We ran r2SCAN meta-GGA on a Ga atom (with a share of the trapped electrons; neighbours O at 1.88, 1.93 and 1.95 Å; nearest metal Zn at 2.55 Å; 1.63 Å from the defect) at an O vacancy (charge 0; the missing O was bonded to 1 In, 1 Ga and 2 Zn; nearest metals Ga at 1.6 Å, Zn at 1.8 Å, In at 2.2 Å, Zn at 2.6 Å and Ga at 3.5 Å) in low-density a-InGaZnO₄ (ρ = 5.53 g/cm³) (remark: such values missed their lab check; a learned potential made the glass) and found that its ⁷¹Ga NMR quadrupolar coupling parameter C_Q is -25.2 MHz and its EFG asymmetry parameter η is 0.70. When the band of the antisymmetric deformation of CH3 bonded to C (2 modes per cell) at the reacting site after the step O-H* + Si(nPr)(OMe)3 → O-Si(nPr)(OMe)2* + MeOH on OH-terminated amorphous SiO₂ (4.1 OH nm⁻²) (A_cell = 1.5 nm²) is calculated with rev-vdW-DF2 (remark: such values missed their lab check in r2SCAN+rVV10; one small patch, and a learned potential made the glass; the product may have lower forms), the intensity-weighted ⟨ν̃_harm⟩ is 1446 cm⁻¹. When the O vacancy adjacent to O-site C in corundum (alumina) (charge +1, spin 1/2, about C1 symmetry, nucleus: Al with 5 O at 1.88 to 2.02 Å and 1 C at 1.99 Å, 1.99 Å from the atom with the most spin) is calculated with HSE06 hybrid DFT (remark: the isotropic part lacks core polarization), the a_iso(²⁷Al) is 35.9 MHz and the b(²⁷Al) = (A_∥ − A_iso)/2 is 5.78 MHz. We ran r²SCAN + Landauer transport on the symmetric tilt grain boundary in hcp Ru with tilt axis [11̄00] and grain boundary plane (112̄9) (remark: this method missed its lab check; may not be converged) and found that its areal resistance is 0.696 fΩ m², its mean electron reflectance is 54.9 % and its Landauer conductance per unit cross-sectional area is 0.7887 ×10¹⁵ S/m². When tricarbonyl(1,3-cyclohexadiene)ruthenium adsorbed on β-Si₃N₄(0001) with mixed OH/NH termination (6.0 and 6.0 groups per nm², respectively) (supercell area 1.50 nm², p_gas = 10 Pa) is calculated with transition-state theory on optB88-vdW//r²SCAN+rVV10 (remark: not checked against measurements; the slab has a lower form), the log10 θ_mol,eq (fractional, non-reactive) at 250 °C is -7.5. We ran transition-state theory on r²SCAN+rVV10 on triisobutylaluminium adsorbed on clean Mo(110) (slab cell with a surface area of 1.54 nm²) and found that its activation energy for molecular desorption from the Arrhenius equation at 250 °C is 3.09 eV, its log10 of the prefactor of molecular desorption in s⁻¹ at 250 °C is 20.8, its 150 °C rate constant for desorption as the intact molecule, as log10(k/s⁻¹) is -16.1, its 250 °C rate constant for desorption as the intact molecule, as log10(k/s⁻¹) is -9.0, its 350 °C rate constant for desorption as the intact molecule, as log10(k/s⁻¹) is -4.3 and its 450 °C rate constant for desorption as the intact molecule, as log10(k/s⁻¹) is -0.8. When Ti-site Li in AlTiN₂ (space group No. 141) (chemically ordered alloy) is calculated with PBEsol on r²SCAN geometries (remark: not checked against measurements), the heat of solution of lithium (references: bulk Li and bulk Ti) is 1.24 eV. We ran GGA-PBEsol on tetragonal Hf₀.₇₅Zr₀.₂₅O₂ in P42/nmc with non-compensating O vacancies at 1.56% of the O sites (0 GPa, Hf₂₄Zr₈O₆₃ quasirandom supercell, single configuration) (remark: the same calculation in r2SCAN+rVV10 missed its lab check; functionals disagree widely) and found that its average clamped static dielectric constant is 74.3, its lowest principal low-frequency permittivity at constant strain, electronic plus ionic is 18.6, its second-largest principal static permittivity at constant strain is 101.1 and its ε_max^S (static, largest principal value) is 103.3. We ran r²SCAN+rVV10 on single Au atom on freestanding GaSe monolayer with one Se vacancy in the top Se layer (at the saddle point for penetration through the sheet) (remark: the highest hop lies on one face, not in the crossing) and found that its sheet deformation energy is 0.96 eV. We ran HSE06 hybrid DFT on Zr-doped m-HfO₂ (P21/c, 75% of cation sites) with layer-by-layer dopant filling of adjacent cation planes normal to the polar phase's c axis (relaxed lattice, Zr₂₄Hf₈O₆₄ simulation cell) (remark: not checked against measurements) and found that its ⟨ε_∞⟩ is 4.45. When P on O's site in monoclinic HfO2 (space group P21/c) (on the O site with 4 Hf neighbours at a mean 2.20 Å, net spin 0 μB at charge +5 and 1 μB at charge +4, in a metastable form at charge +5) is calculated with HISS (remark: it has rearranged away from the named sites; one charge is never the lowest (negative U); an unsure charge correction; one vibration describes it poorly; such values missed their lab check), the Huang–Rhys factor on the q = +5 potential energy surface, starting from the q = +4 structure is 35, the effective harmonic phonon energy of the q = +5 potential energy curve in the +5/+4 configuration coordinate diagram is 65 meV, the Huang–Rhys factor on the q = +4 potential energy surface, starting from the q = +5 structure is 76, the effective harmonic phonon energy of the q = +4 potential energy curve in the +5/+4 configuration coordinate diagram is 31 meV and the PL band width W(0 K) for electron capture by the +5 state is 0.39 eV. We ran rev-vdW-DF2 + harmonic transition-state theory on penetration of atomic nitrogen into the silicon-terminated (011) surface of IrSi (axes b < a < c, 1.3 N atoms/nm², from its most stable site on the surface to that up to 2.15 Å deep) (remark: not checked against measurements; a whole plane shifted sideways, so it may depend on the slab's size) and found that its log₁₀ rate constant (s⁻¹) at 200 °C is -6.9, its log₁₀ rate constant (s⁻¹) at 300 °C is -3.4 and its log₁₀ rate constant (s⁻¹) at 400 °C is -0.9.